Computed values

Formula	Symmetry	Case	Method	Remark	Formation energy E_f [eV]
Ca₃InNi₈	R3m	neutral Ni vacancy (site 1 of 4), 36 atoms per supercell, pure elements as reference	r2SCAN	-	1.20
dititanium nitride	P-3m1	neutral Ti self-interstitial, in the nitrogen-rich limit, using a cell of 27 atoms	MACE-MPA-0 (machine-learned potential)	-	6.57
Zn₃Zr	P6₃/mmc	neutral Zr vacancy, in the zinc-rich limit, using a cell of 24 atoms	HSE06	doubtful: it includes the strain energy of another functional's geometry	0.92
Ca4LaSe5	I4/mmm	neutral Se vacancy (next to 6 Ca), 30-atom cell, from the pure elements	vdW-DF3-opt2	doubtful: it includes the strain energy of another functional's geometry	4.80
Fe₂Ni₃Pt₃	F222	neutral Pt vacancy (next to 4 Fe, 6 Ni and 2 Pt), 32 atoms per supercell, pure elements as reference	HSE06	doubtful: it includes the strain energy of another functional's geometry	2.14
Cd₄Hg₂SeTe₅	P3m1	neutral Cd-on-Hg antisite defect (next to 1 Se and 3 Te), 36 atoms per supercell, pure elements as reference	HSE06	-	-0.71
Pb₄SeTe₃	C2/m	neutral Se vacancy, 48 atoms per supercell, pure elements as reference	HSE06	doubtful: it includes the strain energy of another functional's geometry	2.46
In₂LaMgZn	I-4m2	neutral In vacancy, 25 atoms per supercell, pure elements as reference	optB88-vdW	doubtful: it includes the strain energy of another functional's geometry	0.61
CuInS₃Sr	Cmcm	neutral In-on-Sr antisite defect, 36 atoms per supercell, pure elements as reference	PBEsol	-	4.04
HfPt₃Se₆Te₂	P3m1	neutral Pt-on-Te antisite defect (site 1 of 2), 36 atoms per supercell, pure elements as reference	HSE06+D3(BJ)	doubtful: it includes the strain energy of another functional's geometry	1.96
Hf2Zr2NbS10	P-3m1	neutral Nb interstitial, 45-atom cell, from the pure elements	PET-MAD-S 1.6 (machine-learned potential)	doubtful: it includes the strain energy of another functional's geometry	-0.28
Sr2Cu3Al6	P31m	neutral N interstitial, 33-atom cell, from the pure elements	HSE06	doubtful: it includes the strain energy of another functional's geometry	-0.95
NbO₈ScSi₂	I-4	neutral Nb vacancy, 48 atoms per supercell, pure elements as reference	HSE06	doubtful: it includes the strain energy of another functional's geometry	18.13
As₃Nb₅P₃Ta	Imm2	neutral Ta vacancy, 48 atoms per supercell, pure elements as reference	PET-MAD-S 1.6 (machine-learned potential)	-	2.32
Sr2NbO4	I4/mmm	neutral Ar interstitial, 35-atom cell, from the pure elements	HSE06	doubtful: it includes the strain energy of another functional's geometry	2.80
Cl₃IPdRb₂	Amm2	neutral Rb self-interstitial, 28 atoms per supercell, pure elements as reference	PBEsol	-	-1.62
Al₅As₃Se₃	Pm	neutral As self-interstitial, 33 atoms per supercell, pure elements as reference	r2SCAN	-	2.34
Cu₉LaSr₂	C2/m	neutral Cu vacancy (site 1 of 3), 36 atoms per supercell, pure elements as reference	SevenNet-0 (machine-learned potential)	-	0.67
CCoLa₂Mg	P4/mmm	neutral C self-interstitial, 30 atoms per supercell, pure elements as reference	PBEsol	-	-0.06
ZrCu2Sn	P63/mmc	neutral Sn vacancy, 32-atom cell, from the pure elements	r²SCAN+SOC	doubtful: it includes the strain energy of another functional's geometry	2.19
Ca2Pt3PdSi4	C222	neutral Si interstitial, 30-atom cell, from the pure elements	r²SCAN+SOC	doubtful: it includes the strain energy of another functional's geometry	2.25
ThCr2Si2-type As₂BaRu₂	-	neutral Ru-on-As antisite defect, 25 atoms per supercell, pure elements as reference	r2SCAN	-	4.71
IrRh₂Ta₃	P4/mmm	neutral Rh-on-Ta antisite defect (next to 8 Rh and 4 Ta), 24 atoms per supercell, pure elements as reference	r2SCAN	-	-0.20
Al₂CuRh₃	P4/mmm	neutral Rh vacancy (14-fold site), 24 atoms per supercell, pure elements as reference	PBEsol	-	2.16
Ag₅MgZn₂	I4/mcm	neutral Ag-on-Mg antisite defect, 32 atoms per supercell, pure elements as reference	PBEsol	doubtful	0.58
CoPt9Sn2	P4/mmm	neutral Pt-on-Sn antisite, 24-atom cell, from the pure elements	PET-OMat-S (machine-learned potential)	not the ground state	1.40
B₄MoNbTa₂	Amm2	neutral H interstitial, 24 atoms per supercell, pure elements as reference	r2SCAN	-	0.91
C₃Nb₂VW	R3m	neutral Nb vacancy (3-fold site), 28 atoms per supercell, pure elements as reference	r²SCAN+D3(BJ)-ATM+SOC	doubtful: it includes the strain energy of another functional's geometry	3.39
MgInAl	I4mm	neutral In vacancy, 27-atom cell, from the pure elements	LDA	doubtful: it includes the strain energy of another functional's geometry	0.73
Ag2AuSn	P4/mmm	neutral Sn vacancy, 32-atom cell, from the pure elements	PBEsol	-	0.99
GeLaNi	P4/nmm	neutral Ge vacancy, 24 atoms per supercell, pure elements as reference	r2SCAN	-	2.69
Pd5CuSe8	I-4m2	neutral Se vacancy (next to 1 Cu and 3 Pd), 28-atom cell, from the pure elements	BEEF-vdW	doubtful: it includes the strain energy of another functional's geometry	0.89